cubic Co3PtN (space group Pm-3m, cubic) | PBEsol+SOC | density of electronic states g(E) within roughly 0.2 eV on either side of the Fermi level 1.093 states/eV per atom | maximum spin magnetic moment on a single atom 1.515 μ_B | maximum on-site orbital magnetic moment (absolute value) 0.130 μ_B
Tl6MoO12 (space group R-3) | DFT (PBEsol) | C13 105.9 GPa | C33 188.1 GPa | C44 44.35 GPa | Voigt-Reuss-Hill Poisson ratio ν_VRH 0.371 | vL (polycrystal) 4.311 km/s | transverse wave speed cT in a polycrystalline solid 1.950 km/s
BaGeAs2O8 (space group C2/m), +0.5% biaxial strain in the (001) plane | r2SCAN meta-GGA | atomic volume 14 Å^3/atom
rhombohedral CsNdO2 (space group R-3m, rhombohedral) | DFT (PBEsol) | unit-cell parameter a 3.610 angstrom | cell length c 20.36 angstrom | calculated density 6.703 g cm⁻³ | average nearest-neighbour interatomic distance 2.549 angstrom | smallest first-neighbour distance of oxygen 2.375 angstrom | maximum distance from O to its first-shell neighbors 2.375 angstrom [lab value: CsNdO2 (β-RbScO2 type, P-6m2): density = 6.28 g/cm³ (powder)]
monoclinic ordered Lu2Pt2Al0.5Ga0.5 (space group C2/m, monoclinic) | HSE06 hybrid DFT | density of electronic states g(E) within roughly 0.4 eV on either side of the Fermi level 0.464 states/eV per atom | mixing enthalpy with respect to Immm Lu2Pt2Al and Immm Lu2Pt2Ga -2.167 meV per atom
NaLaSe2 (space group R-3m) | PET-MAD-S 1.6 (machine-learned potential) | atomic volume 28 Å^3/atom
ZrCoSi2 (space group R-3m) | r2SCAN meta-GGA | E_f -0.7 eV atom⁻¹
orthorhombic TiWPtAl3 (space group Amm2, orthorhombic), uniaxial [010] strain of -2% | PBEsol+DMFT | calculated E_gap 0.0 eV